| compound | symmetry | system | functional | remark | result |
|---|---|---|---|---|---|
| PrNbO4 | C2/c | - | HSE06 | 4f moments left out | magnetic moment per atom 0.00 μB per atom |
| antiperovskite Sr3PbO | Pm-3m | (100) surface | r2SCAN | - | non-dissociative NH$_{3}$ adsorption energy with the r2SCAN functional -0.61 eV |
| cubic MgTiPt$_{2}$ (1 1 0) | Fm$\bar{3}$m | - | RPBE | - | RPBE adsorption energy of C 2.12 eV |
| monoclinic Zn$_{16}$CrW$_{7}$O$_{32}$ | C2 | - | r²SCAN+U | - | ρ$_{calc}$ 6.57 g/cm^3; decomposition energy ΔE$_{d}$ (compound minus competing phases) 197 meV/atom; N(E$_{F}$) 0.14 per eV per atom |
| trigonal Ge$_{3}$N$_{4}$ (10$\bar{1}$0) | P31c | - | r²SCAN+rVV10 | may be polar | surface energy per unit area 2.26 J/m² |
| orthorhombic Sr$_{3}$Ir$_{2}$Sn$_{2}$ | Pbcm | - | r2SCAN | - | enthalpy of formation -0.61 eV per atom |
| triclinic Ba$_{4}$ZrN$_{4}$ | P$\bar{1}$ | - | r2SCAN | - | G 20 GPa; E 54 GPa |
| LiInSnSe4 | I-4 | (100) surface | band alignment (HSE06, as a correction to r²SCAN+rVV10) | about 0.4 eV more on a face of like energy | HSE06 driving force for photocatalytic H₂ evolution at pH 7 -0.71 eV; min(HER margin, OER margin) at pH = 7 (HSE06, most stable surface) -0.71 eV |
| La2SiO5 | P21/c | - | r²SCAN+rVV10 | - | magnetic moment per atom 0.00 μB per atom |
| hexagonal InZr$_{4}$N$_{3}$ (20$\bar{2}$1) | P6$_{3}$/mmc | - | r2SCAN | - | surface energy per unit area 1.94 J/m² |
| SiAsS | P-1 | - | r²SCAN+rVV10 | - | enthalpy of formation -0.36 eV per atom |
| garnet-type Ca$_{3}$In$_{2}$Ge$_{3}$O$_{12}$ | - | - | r2SCAN | - | atomic volume 12.5 A^3/atom |
| orthorhombic LiCo$_{3}$Ga$_{4}$ | Pmmm | - | r2SCAN | - | max. atomic moment 1.00 μB; saturation magnetic polarisation J$_{s}$ 0.00 T; Fermi-level spin polarization magnitude 0.00 %; energy of the lowest non-ferromagnetic order relative to the ferromagnetic state -5 meV per magnetic atom |
| CeRu₂OsB₂ | Cmmm | - | r2SCAN | - | magnetic moment per atom 0.00 μB per atom |
| orthorhombic Fe$_{2}$CoAl (1 1 2) | Immm | - | RPBE | - | RPBE adsorption energy of H -0.55 eV; ΔE$_{ads}$(OH) at the RPBE level -0.46 eV; RPBE adsorption energy difference ΔE_H − ΔE_OH -0.09 eV |
| rhombohedral NaTlO$_{2}$ | R$\bar{3}$m | - | r2SCAN | - | enthalpy of formation -1.22 eV per atom |
| hexagonal Ta$_{16}$SiC$_{8}$As$_{7}$ | P$\bar{6}$m2 | - | r2SCAN | - | bulk modulus B$_{0}$ 234 GPa |
| VIr3 | Pm-3m | - | PBEsol | - | bulk modulus B$_{0}$ 355 GPa |
| Hg4ZnS5 | R3m | - | HSE06 | - | calculated band gap 0.70 eV |
| monoclinic AuP$_{2}$ | P2$_{1}$/c | - | the study of doping limits (r²SCAN, against HSE06's band edges) | - | n-type pinning energy below the CBM 0.43 eV; p-type Fermi level limit above E$_{v}$ -1.15 eV; lower of the n-type and p-type doping limits -1.15 eV |
| trigonal Pd$_{5}$Al$_{6}$ | P$\bar{3}$m1 | - | r2SCAN | - | G 58 GPa; E 153 GPa |
| monoclinic YCoB$_{5}$O$_{10}$ | P2$_{1}$/c | - | r²SCAN+U | - | G 67 GPa; E 178 GPa |
| ThOs2SiC | Cmcm | (112) surface | r²SCAN+rVV10 | - | electron work function 4.03 eV |
| α-WO$_{3}$ | P4/nmm | - | r2SCAN | - | weighted surface energy γ̄ (Wulff shape) 0.48 J/m²; dominant facet family's share of the equilibrium crystal shape (ECS) area 81 %; Wulff shape flatness 1.932; elongation of the Wulff polyhedron 1; equilibrium crystal shape (ECS) sphericity Ψ 0.83; formation energy ΔE$_{f}$ for a 5 nm crystallite -2.243 eV per atom |